Compound & Space group & System & Method & Result \\
\hline
WSe$_3$ & Im$\bar{3}$ & (001) in-plane biaxial strain of -1% & MACE-MPA-0 (machine-learned potential) & V/N 22.8 Å^3/atom \\
La$_3$Ga$_2$ & I4/mmm & in the La$_3$Cd$_2$ lattice & r²SCAN & calculated bandgap 0.00 eV \\